Simulation summary

CdIn₃Ir₄Rh₄Al₄ (space group P4̄3m, No. 215) by DFT-LDA → density of states within about 0.4 eV of the Fermi level 0.357 states/eV per atom
YRh₂GaGe (space group P4/nmm, No. 129) by DFT (PBEsol) → density 8.428 g/cm³, mean distance to the nearest neighbour 2.571 Å, lattice constant a 4.081 Å, lattice constant c 10.34 Å, mean distance from the Ge site to its 5 nearest neighbours 2.435 Å
Cu₂ZnSiSe₂Te₂ (space group C2, No. 5) by PBE0 → calculated band gap 2.02 eV
Sc₆Ga₂N (space group Fm3̄m, No. 225) by DFT (PBEsol) → density of states within about 0.2 eV of the Fermi level 0.817 states/eV per atom, shear modulus (Hill average) 58.80 GPa, Young's modulus (Hill average) 143.5 GPa, elastic constant C11 148.5 GPa, elastic constant C12 54.05 GPa, elastic constant C44 68.10 GPa
Sr₂Cu₃O₅ (space group Immm, No. 71), -2.25% biaxial strain in the (001) plane, other dimensions held by r2SCAN meta-GGA → density of states within about 0.2 eV of the Fermi level 0.344 states/eV per atom, mean in-plane stress, positive in tension -7.821 GPa
body-centered cubic tungsten, -2.25% uniaxial strain along [111] by SCAN+rVV10 (remark: doubtful) → energy relative to the unstrained cell 11.68 meV/atom
FeNi₆Ge (space group P4/mmm, No. 123) by MACE-MPA-0 (machine-learned potential) → shear modulus (Hill average) 87.22 GPa, Young's modulus (Hill average) 227.9 GPa, elastic constant C11 277.8 GPa, elastic constant C12 156.2 GPa, elastic constant C13 159.8 GPa, elastic constant C33 260.6 GPa
Ti₃W₃Al₂C₄ (space group P3m1, No. 156), +1.6% uniaxial strain along [0001] by r2SCAN meta-GGA → mean transverse strain -0.380 %
GaAl3PAs3 (space group P3m1) by M06 → calculated smallest direct gap 2.759 eV
BeCaO₂ (space group I4̄2d, No. 122) by HSE06 hybrid DFT → calculated smallest direct gap 6.698 eV, median energy of the optical transitions 11.98 eV
RhCo₃ (space group P6̄m2, No. 187), -1% uniaxial strain along [0001] by DFT-LDA → net moment 1.27 μB/atom
Ru2HfGe2 (space group I4/mmm) by MS0 → density of states within about 0.2 eV of the Fermi level 0.302 states/eV per atom
LiGe₆ (space group Cmcm, No. 63) by r2SCAN meta-GGA → density 4.807 g/cm³, mean distance to the nearest neighbour 2.551 Å, lattice constant a 4.017 Å, lattice constant b 11.84 Å, lattice constant c 12.86 Å, mean distance from the Li site to its 14 nearest neighbours 3.431 Å
Hg₂SiS₄ (space group I4̄2m, No. 121) by DD-RSH-CAM → calculated band gap 2.37 eV
TaWNb₂S₈ (space group P3m1, No. 156) by r2SCAN+D3(BJ) → energy of formation -1.19 eV/atom
Sr₂MgTe₃ (space group P3̄m1, No. 164), P-3m1 order with 17% unlike pairs by r2SCAN meta-GGA → energy relative to the P-3m1 order with 33% unlike pairs 5.003 meV/atom
Cu₄ZnSn (space group P1̄, No. 2) by r2SCAN meta-GGA → energy of formation 0.03 eV/atom
Ca₃InNSb₂ (space group Immm, No. 71) by revTPSS (remark: doubtful: it includes the strain energy of another functional's geometry) → energy of formation -0.85 eV/atom
Zn₂SnSiO₆ (space group R3, No. 146) by r2SCAN meta-GGA → volume 9.8 Å³/atom
2H-niobium disulfide by rMS-RPBEl → density of states within about 0.2 eV of the Fermi level 0.884 states/eV per atom
Ge₇Si (space group P4̄3m, No. 215) by r2SCAN meta-GGA → volume 22.4 Å³/atom
Bi₂CN₂O₂ (space group P6₃/mmc, No. 194) by SCAN → hole mass (harmonic mean over directions) 1.681 m_e
TaW₃SSe₇ (space group P3m1, No. 156) by r2SCAN+D3(BJ) → energy of formation -0.72 eV/atom
Pt₃S₂Se₂Te₂ (space group P3m1, No. 156) by rev-vdW-DF2 → volume 20.9 Å³/atom
CsRbI2O6 (space group Pm) by DFT (PBEsol) → energy of formation -1.12 eV/atom
HgSn₃TeSe₃ (space group Amm2, No. 38) by WC (remark: doubtful: it includes the strain energy of another functional's geometry) → energy of formation -0.32 eV/atom
BaPtGe₃ (space group I4mm, No. 107) by SOGGA11 → density of states within about 0.2 eV of the Fermi level 0.359 states/eV per atom
Y2CuAgSe4 (space group C2/m), C2/m order with 0% unlike pairs by DFT (PBEsol) → volume 23.7 Å³/atom
C7H5NO5 (space group P-1), +0.75% biaxial strain in the (001) plane by r2SCAN+D3(BJ)-ATM (remark: doubtful) → hole mass (harmonic mean over directions) 3.662 m_e
Pb₂Sn₂MgCdS₆ (space group C2, No. 5) by PET-OMAD-S (machine-learned potential) (remark: without LO-TO splitting) → top optical phonon 251 cm-1
Al5GaP5As (space group Pmm2), +4.5% shear strain between [001] and [010] by GLLB-SC → mean electron mass 0.34 m_e
BiSbTe₃, two-dimensional structure, +2% uniaxial strain along a shortest lattice vector by DFT (PBEsol) → transverse strain in the plane -0.541 %